r²SCAN+rVV10 run on Si-doped tetragonal ZrO₂ (P42/nmc) with 6.25% of the cation sites substituted, epitaxial constraint: polar phase (111), biaxial strain +2%, orientation of lowest energy for this phase, 1 SQS, Zr₃₀Si₂O₆₄ (remark: the tetragonal cell is distorted, and is tetragonal only on average) finished: effective coordination number of Si = 4.0, mean bond length of Si = 1.668 Å, effective coordination number of Zr = 6.4, mean bond length of Zr = 2.139 Å, effective coordination number of O = 3.0, mean bond length of O = 2.078 Å
r²SCAN+rVV10 run on monoclinic HfO₂ (P21/c) alloyed with Si at 6.25% of the metal sites, epitaxial constraint: polar phase (001), biaxial strain +1%, orientation of lowest energy for this phase, 1 SQS, Hf₃₀Si₂O₆₄ finished: effective coordination number of Si = 4.5, mean bond length of Si = 1.727 Å, effective coordination number of Hf = 6.5, mean bond length of Hf = 2.111 Å, effective coordination number of O = 3.1, mean bond length of O = 2.068 Å
r²SCAN+rVV10 run on antipolar orthorhombic (Pbca) Hf0.5Zr0.5O2 with Si on 6.25% of the cation sites, clamped to the polar phase's (111) plane at 0% biaxial strain, in its own lowest orientation, one quasi-random Hf15Zr15Si2O64 cell finished: effective coordination number of Si = 4.3, mean bond length of Si = 1.725 Å, effective coordination number of Hf = 6.7, mean bond length of Hf = 2.133 Å, effective coordination number of Zr = 6.7, mean bond length of Zr = 2.148 Å